DFT results

Ca₅Ga₂N₄ (P2₁/c, #14), magnesium substituting for calcium (Mg_Ca) (site 3 of 3), substitution level 1/20
functional: vdW-DF2
calculated gap between filled and empty levels: 0.000 eV

Ti₄Ta₂C₅ (C2/m, #12), (110)-oriented surface, 4.4 Å thin film
functional: PBEsol
surface energy: 3.28 J/m²